Simulation summary

Formula & Symmetry & Case & Functional & Result \\
\hline
BaLuHO$_2$ & Imma, No. 74 & - & DD-r2SCANH with spin-orbit coupling & theoretical energy band gap 5.0 eV \\
Ni-Pd compound Ni$_3$Pd$_4$ & C2/m, No. 12 & (001) surface & r²SCAN & γ$_{surf}$ 1.9 J/m2 \\
Hf-Ni-Hg-Al compound Hf$_{16}$Ni$_{31}$HgAl$_{16}$ & Cm, No. 8 & - & r²SCAN & mean atomic volume 14 Å³ per atom \\
Li$_6$BaCa$_3$P$_2$N$_8$ & P2$_1$/c, No. 14 & - & HSE & theoretical energy band gap 2.5 eV \\